Compound & Case & Functional & Remark & Highest filled level relative to the polar Pca21 film's (aligned at the anions) [eV] & Lowest empty level relative to the polar Pca21 film's (aligned at the anions) [eV] \\
\hline
tetragonal P42/nmc Hf0.5Zr0.5O2 with Be substituting 3.12% of the cation sites and charge-compensating vacancies on 1.56% of the O sites & on a (001) polar-phase template at +2% epitaxial strain, in its own energetically favored orientation, one Zr16Hf15BeO63 quasirandom configuration & HSE06 on r2SCAN+rVV10 geometries & not checked against measurements; the tetragonal cell is distorted, and is tetragonal only on average & -0.14 & 0.22 \\